ScGaO3 (P6_3cm, hexagonal), (21-30) surface, outermost layer Ga0.5O (out of ScGaO3), subsurface half a plane of O, ScGa0.5O (out of ScGaO), half a plane of O and ScGaO3, from the bulk band edges / HSE06 / electron affinity (EA) 2.29 eV
CaAl4S7 (Pmn2_1, orthorhombic), point defect V(Ca) / r²SCAN with HSE06 band edges (remark: further charges may be stable) / unpaired electron number in the q = +2 state 0.00 / unpaired electron number in the q = -1 state 1 / unpaired electron number in the q = -2 state 0.00
Lu2ZrO5 (Cmcm, orthorhombic), point defect Zr(i) / DD-RSH-CAM / (2-/4-) CTL above the VBM 7.32 eV / (2-/4-) CTL below the CBM 0.04 eV
C14H14N12O6Zn (P-1, triclinic), point defect V(N), site 2i at 0.0 0.1 0.24 / r²SCAN+rVV10 with HSE06 band edges (remark: further charges may be stable) / acceptor ionization energy (0/-) 2.81 eV / (0/-) CTL below the CBM 1.33 eV
rhombohedral LaAlO3, V(O)–V(Al) / r2SCAN / pair binding energy (V(Al)^3- + V(O)^2+ -> (V(Al)–V(O))^-, energy released on pairing) 1.89 eV / pair binding energy (V(Al)^3- + V(O)^+ -> (V(Al)–V(O))^2-, energy released on pairing) 1.17 eV / pair binding energy (V(Al)^3- + V(O)^0 -> (V(Al)–V(O))^3-, energy released on pairing) 0.41 eV
NdGa2 (P6/mmm, hexagonal), (10-10) surface, outermost layer half a plane of Nd, subsurface Ga / r2SCAN / work function 2.86 eV
Mo3Te4 (R-3), (10-11) surface, ending in Te over Te and Mo / r2SCAN / mean in-plane tensile surface stress 0.4 N/m
rutile TiO2 (P42/mnm), interstitial O / r²SCAN with HSE06 band edges (remark: further charges may be stable) / (0/2-) CTL above the VBM 1.74 eV / (0/2-) CTL below the CBM 1.65 eV